Calculated properties

With r²SCAN+rVV10, we obtain for the reaction InMe3 → InMe2* + Me* (dissociative adsorption) on bare GaN(10-10) (0.99 nm² surface cell) a length of the new In-N bond in the product of 2.15 Å and a length of the new C-Ga bond in the product of 1.98 Å.